Task: estimate the r²SCAN result for fluorite-type PtIn2 (remark: not checked against measurements).
Answer: ballistic conductance per area (across the (001) plane) 0.799 ×10¹⁵ S/m², ballistic conductance per area (across the (110) plane) 0.765 ×10¹⁵ S/m², ballistic conductance per area (across the (111) plane) 0.804 ×10¹⁵ S/m² and ballistic conductance per area (mean over all planes) 0.789 ×10¹⁵ S/m²

Task: estimate the scalar-relativistic ωB97M-V result for an isolated Si⁰–Au⁰ atom pair (state: lowest found, energy reference: free atoms) (remark: not checked against measurements).
Answer: interaction energy (2 Å apart) -2.327 eV

Q: What does r²SCAN give for a zinc-on-tantalum substitution (Zn_{Ta}) in ferroelectric lithium tantalate (remark: this charge state isn't settled)?
A: The Bader charge of the Zn atom (defect charge +2) is 1.37 e and the Bader charge of the Zn atom (defect charge -3) is 1.42 e.

Task: estimate the PBEsol on HSE06 geometries result for a complex of a germanium-on-silicon substitution and a fluorine-on-oxygen substitution (Ge_{Si}–F_{O}) in α-quartz silica in No. 154 (charge 0, spin 1/2, about C1 symmetry, nucleus: Si with 4 O at 1.60 to 1.61 Å, 3.17 Å from the atom with the most spin).
Answer: net spin on the atom (in its Voronoi cell) 0.007 electrons